a-In-Zn-O (cation ratio In:Zn = 1:5), In atom (neighbours O at 2.13, 2.15, 2.17, 2.23, 2.32 and 2.36 Å; nearest metal Zn at 3.15 Å; 5.19 Å from the defect) at an O vacancy with one H 2.7 Å away (charge 0; as H on metal; the missing O was bonded to 1 In and 2 Zn; the metals nearest to the vacant site are In at 1.7 Å, Zn at 2.2 Å, Zn at 2.5 Å, Zn at 2.6 Å and Zn at 3.1 Å) / HSE06 on r2SCAN geometries (remark: not checked against measurements; a learned potential made the glass; this method's Ga and In couplings were 30 to 70% too small in two measured radicals; the isotropic part lacks core polarization; this form is never the stable one in HSE06) / isotropic hyperfine constant A_iso of ¹¹⁵In -12.1 MHz / ¹¹⁵In A-tensor principal value (smallest by absolute value) -10.4 MHz / intermediate-magnitude principal value of the ¹¹⁵In hyperfine tensor -13.0 MHz / largest-magnitude principal value of the ¹¹⁵In hyperfine tensor -13.0 MHz
a-In-Ga-O (cation ratio In:Ga = 1:2), In atom (neighbours O at 2.12, 2.14, 2.15, 2.15 and 2.18 Å; nearest metal Ga at 2.99 Å; 4.32 Å from the defect) at an O vacancy holding one H (charge 0; as H on metal; the missing O was bonded to 1 In and 2 Ga; nearest metals Ga at 1.8 Å, In at 2.2 Å, Ga at 2.3 Å, Ga at 3.3 Å and Ga at 3.7 Å) / LAK on r2SCAN geometries (remark: not checked against measurements; a learned potential made the glass; the isotropic part lacks core polarization; this form is never the stable one in HSE06) / isotropic hyperfine constant A_iso of ¹¹⁵In 161 MHz / ¹¹⁵In A-tensor principal value (smallest by absolute value) 157 MHz / intermediate-magnitude principal value of the ¹¹⁵In hyperfine tensor 157 MHz / largest-magnitude principal value of the ¹¹⁵In hyperfine tensor 170 MHz
amorphous In-Ga oxide (In:Ga = 3:1), In atom (neighbours O at 2.15, 2.18, 2.20, 2.21, 2.38 and 2.40 Å; nearest metal Ga at 3.11 Å; 4.97 Å from the defect) at an O vacancy with one H 2.6 Å away (charge 0; as H on metal; the missing O was bonded to 2 In and 1 Ga; the metals nearest to the vacant site are Ga at 1.9 Å, In at 2.3 Å, In at 2.3 Å, Ga at 3.0 Å and In at 3.4 Å) / DFT (r2SCAN) (remark: not checked against measurements; a learned potential made the glass; this method's Ga and In couplings were 30 to 70% too small in two measured radicals; the isotropic part lacks core polarization; this form is never the stable one in HSE06) / isotropic hyperfine constant A_iso of ¹¹⁵In 45.3 MHz / ¹¹⁵In A-tensor principal value (smallest by absolute value) 44.1 MHz / intermediate-magnitude principal value of the ¹¹⁵In hyperfine tensor 44.8 MHz / largest-magnitude principal value of the ¹¹⁵In hyperfine tensor 47.0 MHz
amorphous InGaZnO4 with a low mass density of 5.24 g cm⁻³, In atom (neighbours O at 2.04, 2.11, 2.16 and 2.51 Å; nearest metal Zn at 3.05 Å; 1.94 Å from the defect) with the most spin in its sphere at an O vacancy with one H 4.1 Å away (charge 0; as H on metal; the missing O was bonded to 2 In and 1 Zn; the metals nearest to the vacant site are In at 1.8 Å, In at 1.9 Å, Zn at 2.2 Å, Zn at 2.5 Å and In at 3.5 Å) / DFT (r2SCAN) (remark: not checked against measurements; a learned potential made the glass; this method's Ga and In couplings were 30 to 70% too small in two measured radicals; the isotropic part lacks core polarization; this form is never the stable one in HSE06) / isotropic hyperfine constant A_iso of ¹¹⁵In 2695 MHz / ¹¹⁵In A-tensor principal value (smallest by absolute value) 2620 MHz / intermediate-magnitude principal value of the ¹¹⁵In hyperfine tensor 2624 MHz / largest-magnitude principal value of the ¹¹⁵In hyperfine tensor 2840 MHz
amorphous In-Zn oxide (In:Zn = 2:1), In atom (neighbours O at 2.14, 2.14, 2.21, 2.23, 2.26 and 2.29 Å; nearest metal Zn at 3.02 Å; 4.92 Å from the defect) at an O vacancy with one H 3.3 Å away (charge 0; as H on metal; the missing O was bonded to 1 In and 2 Zn; the metals nearest to the vacant site are In at 2.0 Å, In at 2.0 Å, In at 2.6 Å, In at 2.7 Å and In at 3.8 Å) / DFT (r2SCAN) (remark: not checked against measurements; a learned potential made the glass; it may ionize in a larger cell; this method's Ga and In couplings were 30 to 70% too small in two measured radicals; the isotropic part lacks core polarization; this form is never the stable one in HSE06) / isotropic hyperfine constant A_iso of ¹¹⁵In 97.0 MHz / ¹¹⁵In A-tensor principal value (smallest by absolute value) 94.0 MHz / intermediate-magnitude principal value of the ¹¹⁵In hyperfine tensor 94.0 MHz / largest-magnitude principal value of the ¹¹⁵In hyperfine tensor 103 MHz
amorphous In-Ga-Zn oxide (In:Ga:Zn = 10:1:1), In atom (neighbours O at 2.06, 2.10, 2.12, 2.15, 2.21 and 2.55 Å; nearest metal Zn at 2.92 Å; 7.58 Å from the defect) at an O vacancy holding one H (charge 0; as H on metal; the missing O was bonded to 3 In and 1 Ga; nearest metals Ga at 1.8 Å, In at 2.3 Å, In at 2.5 Å, In at 2.8 Å and In at 3.5 Å) / LAK on r2SCAN geometries (remark: not checked against measurements; a learned potential made the glass; it may ionize in a larger cell; the isotropic part lacks core polarization; this form is never the stable one in HSE06) / isotropic hyperfine constant A_iso of ¹¹⁵In 38.1 MHz / ¹¹⁵In A-tensor principal value (smallest by absolute value) 37.3 MHz / intermediate-magnitude principal value of the ¹¹⁵In hyperfine tensor 37.3 MHz / largest-magnitude principal value of the ¹¹⁵In hyperfine tensor 39.7 MHz
amorphous In-Ga-Zn oxide (In:Ga:Zn = 4:1:1), In atom (neighbours O at 2.12, 2.15, 2.17, 2.26 and 2.30 Å; nearest metal Ga at 3.23 Å; 1.9 Å from the defect) at an O vacancy with one H 2.0 Å away (charge 0; as H on metal; the missing O was bonded to 3 In and 1 Zn; the metals nearest to the vacant site are In at 1.9 Å, Ga at 1.9 Å, In at 2.5 Å, In at 3.0 Å and Zn at 3.0 Å) / DFT (r2SCAN) (remark: not checked against measurements; a learned potential made the glass; the structure isn't a minimum in HSE06; it may ionize in a larger cell; this method's Ga and In couplings were 30 to 70% too small in two measured radicals; the isotropic part lacks core polarization; this form is never the stable one in HSE06) / isotropic hyperfine constant A_iso of ¹¹⁵In 1225 MHz / ¹¹⁵In A-tensor principal value (smallest by absolute value) 1175 MHz / intermediate-magnitude principal value of the ¹¹⁵In hyperfine tensor 1179 MHz / largest-magnitude principal value of the ¹¹⁵In hyperfine tensor 1322 MHz
a-In-Ga-O (cation ratio In:Ga = 2:1), In atom (neighbours O at 2.12, 2.13, 2.20, 2.29, 2.31 and 2.46 Å; nearest metal Ga at 3.15 Å; 2.14 Å from the defect) at an O vacancy (charge +1; the missing O was bonded to 2 In and 1 Ga; nearest metals Ga at 1.8 Å, In at 2.1 Å, In at 2.3 Å, In at 3.2 Å and Ga at 3.3 Å) / HSE06 on r2SCAN geometries (remark: not checked against measurements; a learned potential made the glass; the structure isn't a minimum in HSE06; it may ionize in a larger cell; this method's Ga and In couplings were 30 to 70% too small in two measured radicals; the isotropic part lacks core polarization; this form is never the stable one in HSE06) / isotropic hyperfine constant A_iso of ¹¹⁵In 771 MHz / ¹¹⁵In A-tensor principal value (smallest by absolute value) 750 MHz / intermediate-magnitude principal value of the ¹¹⁵In hyperfine tensor 750 MHz / largest-magnitude principal value of the ¹¹⁵In hyperfine tensor 813 MHz
amorphous 3:1:2 indium-gallium-zinc oxide, In atom (neighbours O at 2.13, 2.14 and 2.32 Å; H at 2.38 Å; nearest metal Zn at 2.97 Å; 2.38 Å from the defect) with the most spin in its sphere at an O vacancy holding one H (charge 0; as H on metal; the missing O was bonded to 2 In and 1 Ga; nearest metals Ga at 1.8 Å, In at 2.4 Å, In at 2.5 Å, Ga at 3.1 Å and Zn at 3.2 Å) / DFT (r2SCAN) (remark: not checked against measurements; a learned potential made the glass; it may ionize in a larger cell; this method's Ga and In couplings were 30 to 70% too small in two measured radicals; the isotropic part lacks core polarization; this form is never the stable one in HSE06) / isotropic hyperfine constant A_iso of ¹¹⁵In 6821 MHz / ¹¹⁵In A-tensor principal value (smallest by absolute value) 6750 MHz / intermediate-magnitude principal value of the ¹¹⁵In hyperfine tensor 6754 MHz / largest-magnitude principal value of the ¹¹⁵In hyperfine tensor 6959 MHz
amorphous 3:2:1 indium-gallium-zinc oxide, In atom (neighbours O at 2.05, 2.16, 2.19, 2.21, 2.36 and 2.60 Å; nearest metal Zn at 3.18 Å; 4.51 Å from the defect) at an O vacancy with one H 3.1 Å away (charge 0; as H on metal; the missing O was bonded to 2 In and 2 Ga; the metals nearest to the vacant site are Zn at 2.2 Å, In at 2.2 Å, In at 2.3 Å, In at 2.5 Å and Ga at 3.6 Å) / DFT (r2SCAN) (remark: not checked against measurements; a learned potential made the glass; it may ionize in a larger cell; this method's Ga and In couplings were 30 to 70% too small in two measured radicals; the isotropic part lacks core polarization; this form is never the stable one in HSE06) / isotropic hyperfine constant A_iso of ¹¹⁵In 353 MHz / ¹¹⁵In A-tensor principal value (smallest by absolute value) 351 MHz / intermediate-magnitude principal value of the ¹¹⁵In hyperfine tensor 351 MHz / largest-magnitude principal value of the ¹¹⁵In hyperfine tensor 358 MHz
amorphous In-Ga-Zn oxide (In:Ga:Zn = 2:3:1), In atom (neighbours O at 2.08, 2.08, 2.11, 2.12 and 2.25 Å; nearest metal Ga at 3.17 Å; 4.44 Å from the defect) at an O vacancy with one H 3.4 Å away (charge 0; as H on metal; the missing O was bonded to 2 In and 2 Ga; the metals nearest to the vacant site are In at 2.2 Å, In at 2.3 Å, Zn at 2.4 Å, In at 2.7 Å and Ga at 3.2 Å) / DFT (r2SCAN) (remark: not checked against measurements; a learned potential made the glass; this method's Ga and In couplings were 30 to 70% too small in two measured radicals; the isotropic part lacks core polarization; this form is never the stable one in HSE06) / isotropic hyperfine constant A_iso of ¹¹⁵In 130 MHz / ¹¹⁵In A-tensor principal value (smallest by absolute value) 127 MHz / intermediate-magnitude principal value of the ¹¹⁵In hyperfine tensor 128 MHz / largest-magnitude principal value of the ¹¹⁵In hyperfine tensor 136 MHz
amorphous 1:2:1 indium-gallium-zinc oxide, In atom (neighbours O at 2.16, 2.20, 2.22, 2.23 and 2.26 Å; H at 2.34 Å; nearest metal Zn at 3.14 Å; 1.89 Å from the defect) at an O vacancy holding one H (charge 0; as H on metal; the missing O was bonded to 1 In, 2 Ga and 1 Zn; nearest metals Ga at 1.8 Å, In at 1.9 Å, Zn at 2.6 Å, Ga at 2.6 Å and In at 3.6 Å) / LAK on r2SCAN geometries (remark: not checked against measurements; a learned potential made the glass; the isotropic part lacks core polarization; this form is never the stable one in HSE06) / isotropic hyperfine constant A_iso of ¹¹⁵In 1016 MHz / ¹¹⁵In A-tensor principal value (smallest by absolute value) 970 MHz / intermediate-magnitude principal value of the ¹¹⁵In hyperfine tensor 970 MHz / largest-magnitude principal value of the ¹¹⁵In hyperfine tensor 1109 MHz
amorphous 2:1:2 indium-gallium-zinc oxide, In atom (neighbours O at 2.05, 2.08, 2.09 and 2.09 Å; nearest metal Zn at 3.15 Å; 4.49 Å from the defect) at an O vacancy with one H 3.6 Å away (charge 0; as H on metal; the missing O was bonded to 1 In, 1 Ga and 1 Zn; the metals nearest to the vacant site are In at 1.9 Å, In at 2.0 Å, In at 2.1 Å, In at 3.3 Å and In at 3.8 Å) / DFT (r2SCAN) (remark: not checked against measurements; a learned potential made the glass; this method's Ga and In couplings were 30 to 70% too small in two measured radicals; the isotropic part lacks core polarization; this form is never the stable one in HSE06) / isotropic hyperfine constant A_iso of ¹¹⁵In 125 MHz / ¹¹⁵In A-tensor principal value (smallest by absolute value) 122 MHz / intermediate-magnitude principal value of the ¹¹⁵In hyperfine tensor 123 MHz / largest-magnitude principal value of the ¹¹⁵In hyperfine tensor 131 MHz
amorphous 4:2:3 indium-gallium-zinc oxide, In atom (neighbours O at 2.03, 2.06 and 2.10 Å; nearest metal Zn at 2.70 Å; 3.54 Å from the defect) with the most spin in its sphere at an O vacancy holding one H (charge 0; as H on metal; the missing O was bonded to 2 In and 1 Zn; nearest metals Zn at 1.8 Å, In at 1.8 Å, In at 3.3 Å, Ga at 3.5 Å and In at 3.5 Å) / DFT (r2SCAN) (remark: not checked against measurements; a learned potential made the glass; it may ionize in a larger cell; this method's Ga and In couplings were 30 to 70% too small in two measured radicals; the isotropic part lacks core polarization; this form is never the stable one in HSE06) / isotropic hyperfine constant A_iso of ¹¹⁵In 4496 MHz / ¹¹⁵In A-tensor principal value (smallest by absolute value) 4411 MHz / intermediate-magnitude principal value of the ¹¹⁵In hyperfine tensor 4414 MHz / largest-magnitude principal value of the ¹¹⁵In hyperfine tensor 4664 MHz